DFT results

ordered Mg0.25Hg0.5Zn0.25Se (Pmm2); GGA-PBEsol; bulk modulus K: 53 GPa